{"formula": "Ge1 O8 Si1 Sn2", "sg": "P2/m, no. 10", "case": "+4.5% biaxial strain in the (001) plane", "xc": "DFT-PBEsol", "hole eff. mass (directional harmonic avg.) [m_0]": 3.164, "energy relative to the unstrained structure [meV/atom]": 40.52, "mean biaxial stress (tension positive) [GPa]": 13.82}
{"formula": "MgSiAs2", "sg": "Pna21", "xc": "DFT-r2SCAN", "hole eff. mass (directional harmonic avg.) [m_0]": 0.331}